Calculated properties

PBE predicts that monoclinic In2GaAlAs4 [Cm] has a mean distance from the As site to its 4 nearest neighbours of 2.584 Å.

PBE predicts that monoclinic InAlGa2As4 [Cm] has a mean distance from the As site to its 4 nearest neighbours of 2.537 Å.

PBE gives monoclinic B3As3N8 [Pm] a mean distance from the As site to its 4 nearest neighbours of 1.821 Å.

PBE predicts that monoclinic Y4As3F3 [P2/m] has a mean distance from the As site to its 4 nearest neighbours of 2.887 Å.

r²SCAN gives monoclinic In4Al2As3Sb3 [Cm] a mean distance from the As site to its 4 nearest neighbours of 2.606 Å.

PBEsol predicts that In2AlN2As [Pm] has a mean distance from the As site to its 4 nearest neighbours of 2.494 Å.

r²SCAN gives monoclinic Al6N5As [Cm] a mean distance from the As site to its 4 nearest neighbours of 2.306 Å.